Computed values

Within PBE, hexagonal MgCd2S3 (space group P63mc, no. 186) ((10-10) in-plane biaxial strain of -1%) is found to have a volume per atom of 25 Å3/atom.